We ran r2SCAN meta-GGA on Re2Co21B6 (Fm-3m) (remark: the crystal is unstable) and found that its exothermicity of reaction with solid S is 1.07 eV per S atom.